First-principles data

Compound & Symmetry & Case & Theory & Remark & Result \\
\hline
monoclinic MoGeO$_2$ & No. 12 & ε$_{biax}$ = -1% in the (010) plane & PBEsol & - & lowest optical phonon at the zone centre (negative if imaginary) 72.35 cm⁻¹ \\
tetragonal B$_2$PAs & No. 115 & at 4 GPa & r²SCAN & - & lowest optical phonon at the zone centre (negative if imaginary) 261.1 cm⁻¹; mean lattice thermal conductivity at 300 K 473.6 W/(m K); lattice thermal conductivity across the c axis at 300 K 506.5 W/(m K); lattice thermal conductivity along the c axis at 300 K 407.8 W/(m K); mean lattice thermal conductivity at 300 K with a single isotope of each element 509.7 W/(m K) \\
ScPtCoIn & F-43m & - & PBEsol & - & lowest optical phonon at the zone centre (negative if imaginary) 131.3 cm⁻¹ \\
tetragonal InZn$_2$MgCa & No. 119 & in the unit cell of CaMgZn$_2$Al & PET-MAD-S 1.6 (machine-learned potential) & - & lowest optical phonon at the zone centre (negative if imaginary) 106.8 cm⁻¹ \\
monoclinic Nb$_2$NaCsO$_6$ & No. 6 & - & r²SCAN & doubtful: two programs disagree under PBEsol & lowest optical phonon at the zone centre (negative if imaginary) 81.63 cm⁻¹ \\
tetragonal Pt$_2$MnSc & No. 139 & - & PBEsol & - & lowest optical phonon at the zone centre (negative if imaginary) 97.43 cm⁻¹ \\
tetragonal CGe$_2$Si$_5$ & No. 121 & +2.25% [110]/[001] shear strain & GFN1-xTB (tight binding) & - & lowest optical phonon at the zone centre (negative if imaginary) 134.8 cm⁻¹ \\
W3Cr5 & P4/mmm & - & HSE06 & - & lowest optical phonon at the zone centre (negative if imaginary) 72.06 cm⁻¹ \\
AlVO4 & F-43m & -2% biaxial strain in the (001) plane & CHGNet 0.3.0 (machine-learned potential) & - & lowest optical phonon at the zone centre (negative if imaginary) -93.52 cm⁻¹ \\
tetragonal PtV & No. 123 & - & MEAM (force field) & - & lowest optical phonon at the zone centre (negative if imaginary) 251.0 cm⁻¹ \\
rhombohedral AuAg$_3$TeSe & No. 146 & ε$_{biax}$ = -1.6% in the (0001) plane & HSE06 & - & lowest optical phonon at the zone centre (negative if imaginary) 47.49 cm⁻¹ \\
Ru2AlSi & Fm-3m & -0.5% uniaxial strain along [110] & PBEsol & - & lowest optical phonon at the zone centre (negative if imaginary) 193.8 cm⁻¹ \\
Mg2Zn3S3Se2 & R3m & - & PBEsol & - & lowest optical phonon at the zone centre (negative if imaginary) 32.52 cm⁻¹; mean lattice thermal conductivity at 300 K 8.328 W/(m K); lattice thermal conductivity across the c axis at 300 K 9.913 W/(m K); mean lattice thermal conductivity at 300 K with a single isotope of each element 8.657 W/(m K) \\
hexagonal InTaTiC & No. 186 & - & PET-OMat-S (machine-learned potential) & - & lowest optical phonon at the zone centre (negative if imaginary) 57.91 cm⁻¹ \\
Nb9Fe2Ru & C2/m & +1% biaxial strain in the (001) plane & PBEsol & - & lowest optical phonon at the zone centre (negative if imaginary) 103.8 cm⁻¹ \\
trigonal Zn$_2$NaCsP$_2$ & No. 164 & - & PBEsol & - & lowest optical phonon at the zone centre (negative if imaginary) 53.58 cm⁻¹ \\
cubic AlCoMn$_2$ & No. 216 & +4.5% [110]/[001] shear strain & PBEsol & doubtful & lowest optical phonon at the zone centre (negative if imaginary) 242.6 cm⁻¹ \\
triclinic In$_2$Bi$_2$S$_5$O & No. 1 & -2.25% biaxial strain in (010), no Poisson relaxation & PBEsol & - & lowest optical phonon at the zone centre (negative if imaginary) 44.48 cm⁻¹; mean electronic relative permittivity 10.73; long-wavelength refractive index (mean over directions) 3.276 \\
cubic CuRuP & No. 216 & in the unit cell of RuPdP & SOGGA & - & lowest optical phonon at the zone centre (negative if imaginary) 198.2 cm⁻¹ \\
rhombohedral Pb$_5$SSe$_2$Te$_2$ & No. 160 & - & PET-MAD-S 1.6 (machine-learned potential) & - & lowest optical phonon at the zone centre (negative if imaginary) 25.20 cm⁻¹ \\
Hg4ZnSe2Te3 & R3m & -1% biaxial strain in the (11-20) plane & r²SCAN & - & lowest optical phonon at the zone centre (negative if imaginary) 15.46 cm⁻¹ \\
A15 IrV$_3$ & - & -3% axial strain in the [001] direction & SevenNet-0 (machine-learned potential) & - & lowest optical phonon at the zone centre (negative if imaginary) 93.39 cm⁻¹ \\
hexagonal Au$_2$Ba & No. 191 & - & r²SCAN & - & lowest optical phonon at the zone centre (negative if imaginary) 45.33 cm⁻¹ \\
tetragonal InCuSiS$_4$ & No. 82 & in the unit cell of CuInSiSe$_4$ & r²SCAN & - & lowest optical phonon at the zone centre (negative if imaginary) 68.76 cm⁻¹; mean electronic relative permittivity 6.274; long-wavelength refractive index (mean over directions) 2.505 \\